compound & space group & system & functional & remark & formation enthalpy [eV] \\
\hline
Ca$_{2}$MgPAs & Cmc2$_{1}$, No. 36 & As$_{\mathrm{P}}^{×}$ center, pure-element reservoirs, 30-atom supercell & TPSS & doubtful: it includes the strain energy of another functional's geometry & 0.1 \\
Tl$_{2}$HgSiTe$_{4}$ & I$\bar{4}$2m, No. 121 & V$_{\mathrm{Si}}^{×}$ center, pure-element reservoirs, 32-atom supercell & LDA & doubtful: it includes the strain energy of another functional's geometry & 1.8 \\
intermetallic ZrTa$_{2}$Al$_{4}$ & I4/mmm, No. 139 & V$_{\mathrm{Ta}}^{×}$ center, pure-element reservoirs, 28-atom supercell & LDA & doubtful: it includes the strain energy of another functional's geometry & 2.8 \\
indium gallium nitride InGaN$_{2}$ & Amm2, No. 38 & V$_{\mathrm{Ga}}^{×}$ center (site 1 of 2), pure-element reservoirs, 32-atom supercell & r2SCAN+rVV10 & - & 7.2 \\